## Sn–Te–S glass (9 at.% Sn, 74 at.% Te and 17 at.% S)
r2SCAN+rVV10 results
remark: a learned potential made the glass
density: 5.37 g/cm³